| formula | space group | case | experimental value | method | remark | result |
|---|---|---|---|---|---|---|
| W5Re2O22 | Cmc21 | - | - | r2SCAN+U+rVV10 | - | E_f -2.00 eV atom⁻¹ |
| HfAl2Si | I4/mmm | (112) surface | - | r2SCAN | - | surface energy γ 1.26 J m⁻² |
| post-perovskite CaPtO3 | - | - | - | r2SCAN+rVV10 | - | E_f -1.85 eV atom⁻¹ |
| MgMo3F20 | P-3 | (0001) surface | - | r2SCAN+U+rVV10 | - | semi-local DFT electron affinity (EA) 6.48 eV; ionisation energy I at the semilocal level 10.59 eV |
| KGa2RuO6 | Cmcm | (001) surface | - | r2SCAN+rVV10 | - | surface energy γ 0.43 J m⁻² |
| FeGaAlSe4 | P3m1 | - | - | r2SCAN | - | shear modulus 15 GPa; Young's modulus E 39 GPa |
| V2O5 | P4/nmm | - | - | r2SCAN+U | - | shear modulus 29 GPa; Young's modulus E 73 GPa |
| NiCu2Sn3 | Cmmm | - | - | r2SCAN | - | net spin moment 0.00 μB per atom |
| PbPa2O6 | P-31m | (0001) surface | - | r2SCAN | may be polar | surface energy γ 0.97 J m⁻² |
| ScHfTaNbC4 | P2/m | - | - | r2SCAN | - | net spin moment 0.00 μB per atom |
| TiTa11WSi3B14 | Pmmn | - | - | r2SCAN | - | net spin moment 0.00 μB per atom |
| TiTaMo4 | Cmmm | (100) surface | - | r2SCAN | - | surface energy γ 2.86 J m⁻² |
| La3BC2O | Cmcm | (010) surface | - | r2SCAN | - | WF 2.00 eV |
| Cd2SiTe4 | I-4 | (001) surface | - | r2SCAN+rVV10 | - | ionisation energy I at the semilocal level 5.09 eV; semi-local DFT electron affinity (EA) 3.56 eV |
| TlPrF4 | Pnma | ion: F, by: vacancy, directions: 1 | - | r2SCAN (on a learned potential's structures, which DFT didn't relax again where its forces were small, with any size correction from that potential's own relaxations) | - | diffusion barrier of fluorine vacancies along the easiest route 0.33 eV |
| Mo3Se2S20 | P1 | - | - | r2SCAN+rVV10 | - | bulk modulus K 19 GPa |
| Na2Sr4(O2)5 | C2/m | (001) surface | - | r2SCAN | perhaps lowered by a distortion | surface energy γ 0.37 J m⁻² |
| TiTa2ZnC2 | P6_3/mmc | (10-10) surface | - | r2SCAN | - | WF 4.06 eV |
| CdAlSiP3 | P2_1 | Ag dopant on a Cd site (Ag(Cd)) | - | r2SCAN+rVV10, against HSE06's band edges | - | Ag acceptor level above the valence band maximum 0.53 eV; distance of the deepest charge transition level from the closer band edge 0.53 eV |
| Cs6Pb5AuBr18 | P-1 | - | - | r2SCAN+rVV10 | - | volume per atom 38.0 Å³/atom |
| MgBe2N2 | P-3m1 | - | - | HSE06 with spin-orbit coupling where it matters, over all directions | - | electron band mass 0.58 m0 |
| Mn2Os3Si | I4/mmm | - | - | r2SCAN | - | theoretical density 14.98 g/cm3; decomposition energy (negative if stable) 5 meV atom⁻¹; cohesive energy per atom 6.12 eV atom⁻¹; DOS at the Fermi level 0.37 per eV per atom |
| CdS | P4/nmm | (001) surface | CdS (P63mc): ionisation energy 7.21 eV, electron affinity 4.5 eV (approximate value) | r2SCAN+rVV10 | - | ionisation energy I at the semilocal level 6.51 eV; semi-local DFT electron affinity (EA) 5.10 eV |
| Fe2Pd | P6_3/mmc | - | - | r2SCAN | - | volume per atom 13.0 Å³/atom |